First-principles data

We ran DFT-HSE06 on ScAl3N4 (space group P3m1) (+0.5% biaxial strain in the (0001) plane) and found that its calculated lowest direct bandgap is 4.258 eV.